[r2SCAN] InGaZnO4 (amorphous, quench rate = 3 K/ps), In atom (bonded to 6 O and 1 H; to 7 O without the defect; 2.02 Å from the defect) at an O vacancy holding one H (charge +1; as H on metal; the missing O was bonded to 3 In and 1 Zn; nearest metals In at 2.1 Å, In at 2.1 Å, In at 2.5 Å, Zn at 2.7 Å and Ga at 3.1 Å) (remark: not checked against measurements; a learned potential made the glass; without the cell's charged background, about 0.2 eV higher per unit of positive charge; with the core hole its sign may differ): initial-state contribution to the In 1s binding energy shift from the average over In atoms in the defect-free film = 0.12 eV, initial-state contribution to the In 1s binding energy shift, referenced to the same atom with no defect present = 0.39 eV
[rev-vdW-DF2] loss of one Br atom from adsorbed MoO2Br to the Mo(321) surface, leaving MoO2* and Br* (remark: this method puts whole depositions too far uphill): reaction energy with each species adsorbed separately = -0.84 eV